Simulation summary

BaSr4Fe5O15 in P4/mmm
functional: r²SCAN+U
mean Bader basin volume (Ba): 19.6 Å³
mean Bader basin volume (Sr): 15.1 Å³
mean Bader basin volume (Fe): 6.8 Å³
mean Bader basin volume (O): 11.8 Å³

Hf<sub>9</sub>Re<sub>4</sub>Fe intermetallic in P6<sub>3</sub>/mmc
functional: DFT (r2SCAN)
mean Bader basin volume (Hf): 17.0 Å³
mean Bader basin volume (Re): 22.8 Å³
mean Bader basin volume (Fe): 22.0 Å³

sodium thallium calcium oxide NaTlCaO<sub>3</sub> in P2<sub>1</sub>/m
functional: DFT (r2SCAN)
mean Bader basin volume (Na): 8.3 Å³
mean Bader basin volume (Tl): 16.3 Å³
mean Bader basin volume (Ca): 11.5 Å³
mean Bader basin volume (O): 15.3 Å³

Pd<sub>2</sub>Bi<sub>5</sub> intermetallic in C2/c
functional: r²SCAN+rVV10
mean Bader basin volume (Pd): 20.4 Å³
mean Bader basin volume (Bi): 27.9 Å³

calcium lanthanum ruthenium carbide CaLa<sub>2</sub>RuC<sub>4</sub> in C2/m
functional: DFT (r2SCAN)
mean Bader basin volume (Ca): 12.6 Å³
mean Bader basin volume (La): 21.8 Å³
mean Bader basin volume (Ru): 23.4 Å³
mean Bader basin volume (C): 14.0 Å³

Ga2Ti2O7 in P21/c
functional: DFT (r2SCAN)
mean Bader basin volume (Ga): 8.1 Å³
mean Bader basin volume (Ti): 8.0 Å³
mean Bader basin volume (O): 15.1 Å³

Ta<sub>3</sub>W<sub>2</sub>Cr intermetallic in Cmmm
functional: DFT (r2SCAN)
mean Bader basin volume (Ta): 15.3 Å³
mean Bader basin volume (W): 19.1 Å³
mean Bader basin volume (Cr): 13.5 Å³

Ba<sub>2</sub>CaO<sub>6</sub>Te in Fm-3m
functional: DFT (r2SCAN)
mean Bader basin volume (Ba): 23.0 Å³
mean Bader basin volume (Ca): 10.8 Å³
mean Bader basin volume (Te): 8.2 Å³
mean Bader basin volume (O): 13.9 Å³

BaOTeZn in P6<sub>3</sub>mc
functional: r²SCAN+rVV10
mean Bader basin volume (Ba): 27.0 Å³
mean Bader basin volume (Zn): 15.3 Å³
mean Bader basin volume (O): 18.0 Å³
mean Bader basin volume (Te): 41.3 Å³

ordered Hf<sub>1.5</sub>Zr<sub>0.5</sub>Mn in P4/mmm
functional: DFT (r2SCAN)
mean Bader basin volume (Hf): 20.0 Å³
mean Bader basin volume (Zr): 20.2 Å³
mean Bader basin volume (Mn): 18.9 Å³

yttrium rhodium boride YRh<sub>3</sub>B<sub>2</sub> in P6/mmm
functional: DFT (r2SCAN)
mean Bader basin volume (Y): 14.0 Å³
mean Bader basin volume (Rh): 16.2 Å³
mean Bader basin volume (B): 7.9 Å³

Ba<sub>4</sub>PtIn intermetallic in P2<sub>1</sub>/m
functional: DFT (r2SCAN)
mean Bader basin volume (Ba): 35.1 Å³
mean Bader basin volume (Pt): 43.6 Å³
mean Bader basin volume (In): 62.9 Å³